Simulation summary

Within r²SCAN + transition-state theory with a kT/h prefactor, a Si dangling bond (backed by two O and one Si) near the interface of SiO2 on Si(001) (model 2) (0.9 Å into the amorphous SiO2 from interface 1, total charge 0, reaction: Si-H + NH3 → Si-NH2 + H2) (remark: one path at one site in one model; not checked against measurements) is found to have a log10 of the ZPE-corrected forward rate constant in s⁻¹ at 125 °C of -0.3, a log10 of the ZPE-corrected forward rate constant in s⁻¹ at 400 °C of 5.3, a log10 of the reverse-reaction rate per second with zero-point vibrational energy correction, 125 °C of 3.8 and a log10 of the reverse-reaction rate per second with zero-point vibrational energy correction, 400 °C of 7.7.
an O vacancy near the SiO2 interface on the polar faces of 4H-SiC (model 3) (0.6 Å into the amorphous SiO2 from interface 2, the C face, (000-1), of 4H-SiC against SiO2, total charge 0, reaction: Si-C + H2O → Si-OH + H-C) was studied in HSE06 + transition-state theory with a kT/h prefactor (remark: one path at one site in one model; the bonds that change differ from those named; may include a change elsewhere in the stack; not checked against measurements), where its log10 of the ZPE-corrected forward rate constant in s⁻¹ at 125 °C equals -24.3, its log10 of the ZPE-corrected forward rate constant in s⁻¹ at 400 °C equals -8.9, its log10 of the reverse-reaction rate per second with zero-point vibrational energy correction, 125 °C equals -25.7 and its log10 of the reverse-reaction rate per second with zero-point vibrational energy correction, 400 °C equals -9.7.
Within HSE06 + transition-state theory with a kT/h prefactor, a regular Si-O bond near the interface of SiO2 on Si0.5Ge0.5(001) strained to Si (0.8 Å into the amorphous SiO2 from interface 1, total charge 0, reaction: among the atoms of Si-O + H2O, a step that breaks O-H and forms Si-O, Si-O and O-H) (remark: one path at one site in one model; a more direct path may be much lower; not checked against measurements) is found to have a log10 of the ZPE-corrected forward rate constant in s⁻¹ at 125 °C of -13.9, a log10 of the ZPE-corrected forward rate constant in s⁻¹ at 400 °C of -2.7, a log10 of the reverse-reaction rate per second with zero-point vibrational energy correction, 125 °C of 2.9 and a log10 of the reverse-reaction rate per second with zero-point vibrational energy correction, 400 °C of 7.2.
a threefold-coordinated Si atom with one dangling bond and three Si neighbours, near the interface between HfSiO4 and Si(001) (0.5 Å into the Si from interface 2, the lower (001) face of Si against HfSiO4, total charge 0, reaction: Si-H + H2O → Si-OH + H2) was studied in HISS + transition-state theory with a kT/h prefactor (remark: one path at one site in one model; an end point may not be fully relaxed; not checked against measurements), where its log10 of the ZPE-corrected forward rate constant in s⁻¹ at 125 °C equals -3.1, its log10 of the ZPE-corrected forward rate constant in s⁻¹ at 400 °C equals 3.7, its log10 of the reverse-reaction rate per second with zero-point vibrational energy correction, 125 °C equals -10.4 and its log10 of the reverse-reaction rate per second with zero-point vibrational energy correction, 400 °C equals -0.7.
a dangling bond on a Si atom bound to one other Si and two O atoms in the vicinity of the SiO2 interface on (110) Si0.75Ge0.25 pseudomorphic to Si (1.4 Å into the amorphous SiO2 from interface 1, total charge -1, reaction: Si-H → H in one of that atom's back bonds) was studied in HSE06 + transition-state theory with a kT/h prefactor (remark: one path at one site in one model; the bonds that change differ from those named; the reactants have a lower arrangement; this method missed its lab check), where its log10 of the ZPE-corrected forward rate constant in s⁻¹ at 125 °C equals 10.5 and its log10 of the ZPE-corrected forward rate constant in s⁻¹ at 400 °C equals 11.7.